MACE-MPA-0 (machine-learned potential) run on La3Pd2Ge4 (C2/m), -0.5% uniaxial strain along [010] finished: E(ε) − E(0) = 0.156 meV per atom, uniaxial stress (tension positive) = -0.421 GPa
HSE12 run on C8H18N2Te4 (C2/m), +1.5% biaxial strain in the (100) plane, other dimensions held finished: electron effective mass m* = 1.20 mₑ